{"formula": "ScInAlN3", "sg": "#156", "xc": "PET-OMAD-S (machine-learned potential)", "remark": "without LO-TO splitting", "highest Γ-point phonon frequency [cm^-1]": 663}